Calculated properties

TiMo2Al (space group F-43m), Ni substituting for Al, 1 in 16 by rev-vdW-DF2 (remark: doubtful: it includes the strain energy of another functional's geometry) -> ΔE_sub -0.21 eV
Zr2NiZn3 (space group P63/mmc, hexagonal), point defect Ta_Zr, on 1 of 12 sublattice sites by GGA-PBEsol -> ΔE_sub 0.87 eV